Compound, Space group, System, Functional, Remark, Isotropic hyperfine coupling constant a_iso for ¹¹⁵In [MHz], ¹¹⁵In dipolar hyperfine coupling T (A∥ = A_iso + 2T) [MHz]
monoclinic HfO2, P2_1/c, "N_O-In_Hf pair, charge +1, spin 1/2, on the O site with 3 Hf at a mean 2.08 Å, about C1 symmetry, nucleus: In with 6 O at 2.09 to 2.31 Å, part of the defect, 3.1 Å from the atom with the most spin", PBEsol on HSE06 geometries, the isotropic part lacks core polarization, 0.84, 0.43
bixbyite In2O3, Ia-3, "Zn on In's site next to Zr on In's site, charge +1, spin 1/2, on the In site with 6 O at a mean 2.19 Å and the In site with 6 O at a mean 2.19 Å, about C1 symmetry, nucleus: In with 6 O at 2.15 to 2.19 Å, 2.17 Å from the atom with the most spin", DFT-HSE06, the isotropic part lacks core polarization, -114, -3.20
hexagonal GaN, -, "Mn_Ga-In_Ga pair, charge -1, spin 5/2, about Cs symmetry, nucleus: In with 4 N at 2.08 to 2.11 Å, part of the defect, 3.21 Å from the atom with the most spin", r2SCAN on HSE06 geometries, the isotropic part lacks core polarization, 10.4, 0.67
zinc-blende InP, F-43m, "Si on In's site next to a vacancy of P, charge +1, spin 1/2, about Cs symmetry, nucleus: In with 4 P at 2.54 to 2.61 Å, 4.03 Å from the atom with the most spin, mean of 2 alike", PBEsol on HSE06 geometries, the isotropic part lacks core polarization, 192, 13.3
indium gallium zinc oxide InGaZnO4, P2/m, "Ir_Ga center, Ga and Zn ordered in rows, charge 0, spin 1, about Cs symmetry, nucleus: In with 6 O at 2.16 to 2.25 Å, 3.72 Å from the atom with the most spin", r2SCAN on HSE06 geometries, the isotropic part lacks core polarization, 6.53, 0.51